Relaxed structures from a DFT study of the gas-phase protolysis NiCp2 + HBr → NiCpBr + CpH

They can include metastable forms and fragments. Learned potentials proposed many of the starting structures.

A free molecule (1 Br, 5 C, 5 H and 1 Ni atoms, triplet), relaxed in ωB97X-D3(BJ):
12
pbc="F F F"
Ni 0.194 -1.266 0.1
Br 0.54 -3.467 0.269
C 0.157 0.614 1.145
H 0.369 0.705 2.21
C -1.121 0.372 0.564
H -2.058 0.245 1.106
C -0.954 0.287 -0.849
H -1.74 0.084 -1.576
C 0.428 0.476 -1.14
H 0.884 0.443 -2.13
C 1.114 0.679 0.091
H 2.187 0.828 0.21

The products' complex (1 Br, 10 C, 11 H and 1 Ni atoms, triplet), relaxed in ωB97X-D3(BJ):
23
pbc="F F F"
Ni -1.011 -0.63 0.455
C -0.723 1.082 1.769
H -0.01 1.089 2.593
C -0.462 1.484 0.43
H 0.487 1.843 0.035
C -1.652 1.293 -0.327
H -1.771 1.49 -1.392
C -2.661 0.808 0.558
H -3.675 0.525 0.279
C -2.09 0.677 1.848
H -2.589 0.275 2.729
C 1.24 -0.275 -2.075
H 0.925 0.028 -3.075
C 2.229 0.278 -1.343
H 2.861 1.119 -1.638
C 2.347 -0.439 -0.026
H 3.33 -0.935 0.074
C 1.253 -1.472 -0.096
H 1.088 -2.259 0.644
C 0.632 -1.378 -1.307
H -0.137 -2.06 -1.677
Br -1.865 -2.776 0.699
H 2.253 0.235 0.843
